RPBE//rev-vdW-DF2 run on SiH₃ on O-precovered Ru(0001) (11.8 O/nm²), cell cross-section 1.02 nm^2 (remark: the same calculation in rev-vdW-DF2 missed its lab check on clean surfaces) finished: formation energy w.r.t. SiH₄(g) + H₂(g) = -0.11 eV, ΔE_ads relative to the clean surface (positive = weaker adsorption) = 1.85 eV